Simulation summary

Calculations on hexagonal ILi with DFT-PBEsol yield a conduction-band effective mass of 0.33 m0. Calculations on Ta2Cr3NbC6 in Pmmm (+0.75% uniaxial strain along [010]) with LAK yield a magnetization M of 0.63 Bohr magnetons per atom.